Calculated properties

## NbO(AsO4) in P4/n
r²SCAN results
static permittivity behind the polarons: 13.4
mean energy of the longitudinal polar phonons: 81 meV